Al6 Cu4 La1 (P-6m2) by r2SCAN meta-GGA → volume-specific absorption cross-section σ_abs/V of a small sphere in H₂O (400–700 nm) 11 μm²/μm³, volume-specific absorption cross-section σ_abs/V of a small sphere in H₂O (700–1350 nm) 3.3 μm²/μm³
Zr2TaNi (P4/mmm) by r2SCAN meta-GGA → volume-specific absorption cross-section σ_abs/V of a small sphere in H₂O (400–700 nm) 15 μm²/μm³, volume-specific absorption cross-section σ_abs/V of a small sphere in H₂O (700–1350 nm) 3.0 μm²/μm³
Cu2 La8 Pt1 (C2/m) by r2SCAN meta-GGA → volume-specific absorption cross-section σ_abs/V of a small sphere in H₂O (400–700 nm) 20 μm²/μm³, volume-specific absorption cross-section σ_abs/V of a small sphere in H₂O (700–1350 nm) 3.8 μm²/μm³
Pt1 Sc4 Zn3 (Pmmm) by r2SCAN meta-GGA → volume-specific absorption cross-section σ_abs/V of a small sphere in H₂O (400–700 nm) 21 μm²/μm³, volume-specific absorption cross-section σ_abs/V of a small sphere in H₂O (700–1350 nm) 7.6 μm²/μm³
Ba1 Ga4 In2 (Immm) by r2SCAN meta-GGA → volume-specific absorption cross-section σ_abs/V of a small sphere in H₂O (400–700 nm) 12 μm²/μm³, volume-specific absorption cross-section σ_abs/V of a small sphere in H₂O (700–1350 nm) 3.5 μm²/μm³
Fe1 Rh2 (P-3m1) by r2SCAN meta-GGA → volume-specific absorption cross-section σ_abs/V of a small sphere in H₂O (400–700 nm) 9.0 μm²/μm³, volume-specific absorption cross-section σ_abs/V of a small sphere in H₂O (700–1350 nm) 2.2 μm²/μm³
Al1 B8 Nb1 Ta2 (P6/mmm) by r2SCAN meta-GGA → volume-specific absorption cross-section σ_abs/V of a small sphere in H₂O (400–700 nm) 15 μm²/μm³, volume-specific absorption cross-section σ_abs/V of a small sphere in H₂O (700–1350 nm) 4.5 μm²/μm³
ordered La3AsTe0.5S1.5 (C2/m) by r2SCAN+rVV10 → volume-specific absorption cross-section σ_abs/V of a small sphere in H₂O (400–700 nm) 12 μm²/μm³, volume-specific absorption cross-section σ_abs/V of a small sphere in H₂O (700–1350 nm) 26 μm²/μm³
RbCH4 (Pnma) by r2SCAN+rVV10 → volume-specific absorption cross-section σ_abs/V of a small sphere in H₂O (400–700 nm) 12 μm²/μm³, volume-specific absorption cross-section σ_abs/V of a small sphere in H₂O (700–1350 nm) 55 μm²/μm³
Sr2Au2Sb (Immm) by r2SCAN+rVV10 → volume-specific absorption cross-section σ_abs/V of a small sphere in H₂O (400–700 nm) 18 μm²/μm³, volume-specific absorption cross-section σ_abs/V of a small sphere in H₂O (700–1350 nm) 7.0 μm²/μm³
In1 Sb3 (Amm2) by r2SCAN+rVV10 → volume-specific absorption cross-section σ_abs/V of a small sphere in H₂O (400–700 nm) 8.7 μm²/μm³, volume-specific absorption cross-section σ_abs/V of a small sphere in H₂O (700–1350 nm) 2.7 μm²/μm³
Ba2 S6 Y3 (C2/m) by r2SCAN+rVV10 → volume-specific absorption cross-section σ_abs/V of a small sphere in H₂O (400–700 nm) 1.3 μm²/μm³, volume-specific absorption cross-section σ_abs/V of a small sphere in H₂O (700–1350 nm) 12 μm²/μm³